First-principles data

Formula  System  Method  Remark  Result
interstitial O in amorphous Ga-Zn oxide (Ga:Zn = 5:1)  mean over sites  r2SCAN + transition-state theory  a learned potential made the glass; not checked against measurements; a lower hop is often missed  log10(rate/s⁻¹) of the lowest-barrier onward hop of the spare oxide ion, q = -2, T = 100 °C 0.1; log10(rate/s⁻¹) of the lowest-barrier onward hop of the spare oxide ion, q = -2, T = 250 °C 3.9; log10(rate/s⁻¹) of the lowest-barrier onward hop of the spare oxide ion, q = -2, T = 400 °C 6.0
amorphous indium gallium zinc oxide (In:Ga:Zn = 1:3:2 in atomic ratio) with interstitial hydrogen  mean across sites  HISS + transition-state theory with r2SCAN prefactors  a learned potential made the glass; not checked against measurements  base-10 logarithm of the transition-state-theory rate (per second) of the lowest-barrier proton migration step to another O, q = +1, 100 °C 3.5
interstitial N2 in amorphous In-Zn-O (In:Zn = 5:1)  averaged over void-adjacent sites  DD-PBE0 + transition-state theory with r2SCAN prefactors  a learned potential made the glass; not checked against measurements; a lower hop is often missed; one hop doesn't show how mobile it is  log10 rate of the lowest-barrier N2 diffusion hop, in s⁻¹, charge state 0, T = 100 °C -11.4; log10 rate of the lowest-barrier N2 diffusion hop, in s⁻¹, charge state 0, T = 250 °C -4.6; log10 rate of the lowest-barrier N2 diffusion hop, in s⁻¹, charge state 0, T = 400 °C -0.8
O vacancy occupied by two H in amorphous In-Ga-Zn oxide with In:Ga:Zn = 2:1:1  mean across sites  HSE06 + transition-state theory with r2SCAN prefactors  a learned potential made the glass; not checked against measurements; a larger cell would probably lower r2SCAN's barrier at some sites  log10 of the lowest-barrier hop rate per second, two H on metals → H2, charge 0, 250 °C 0.6
O vacancy holding one H in amorphous In-Sb oxide (In:Sb = 5:1)  mean across sites  HSE06 + transition-state theory with r2SCAN prefactors  a learned potential made the glass; not checked against measurements; in r2SCAN it would probably ionise first at some sites  lg(k/s⁻¹) at 100 °C of the lowest-barrier reaction turning metal-bound H into hydroxyl, q = +1 1.7; lg(k/s⁻¹) at 250 °C of the lowest-barrier reaction turning metal-bound H into hydroxyl, q = +1 4.9; lg(k/s⁻¹) at 400 °C of the lowest-barrier reaction turning metal-bound H into hydroxyl, q = +1 6.7
an O vacancy holding one H in amorphous In-Al oxide (In:Al = 2:1)  mean over sites  HSE06 (relaxed in HSE06) + transition-state theory with r2SCAN prefactors  a learned potential made the glass; not checked against measurements  lg(k/s⁻¹) at 100 °C of the lowest-barrier reaction turning metal-bound H into hydroxyl, q = +1 -0.3; lg(k/s⁻¹) at 250 °C of the lowest-barrier reaction turning metal-bound H into hydroxyl, q = +1 3.5; lg(k/s⁻¹) at 400 °C of the lowest-barrier reaction turning metal-bound H into hydroxyl, q = +1 5.7